Calculated properties

Within PET-OMat-S (machine-learned potential), the point defect As_P^× in CuPt-ordered Ga2PAs (28-atom host supercell, chemical potentials taken from the elemental phases) is found to have a defect formation energy of 0.10 eV.

Within PET-OMat-S (machine-learned potential), the point defect Vac_Ga^× (site 3 of 3) in trigonal indium gallium aluminum phosphide In2Ga3AlP6 (space group P3m1, No. 156) (36-atom host supercell, chemical potentials taken from the elemental phases) is found to have a defect formation energy of 4.19 eV.

Within PBEsol, a neutral Nb vacancy in Ti3NbC2 (space group Imm2) (24-atom cell, from the pure elements) is found to have a defect formation energy of 4.57 eV.

Within PBEsol, the point defect Vac_Al^× in alpha-alumina (40-atom supercell, Al-rich conditions) (remark: doubtful: it includes the strain energy of another functional's geometry) is found to have a defect formation energy of 12.10 eV.

Within PBEsol, a neutral O vacancy (site 1 of 2) in MgSb2O6 (space group P42/mnm) (36-atom cell, from the pure elements) is found to have a defect formation energy of 3.66 eV.

Within MACE-MPA-0 (machine-learned potential), the point defect Ta_i^× in monoclinic barium lanthanum tantalum oxide Ba2LaTaO6 (space group C2/m, No. 12) (30-atom host supercell, chemical potentials taken from the elemental phases) is found to have a defect formation energy of 7.19 eV.

The point defect Vac_Mo^× in a sheet of molybdenum rhenium sulfide MoReS4 (36-atom host supercell, chemical potentials taken from the elemental phases) was studied in PW91, where its defect formation energy equals 2.19 eV.

The point defect Vac_N^× in hexagonal MoN (molybdenum mononitride) (space group P63/mmc, No. 194) (32-atom supercell, N-rich conditions) was studied in r2SCAN, where its defect formation energy equals 1.57 eV.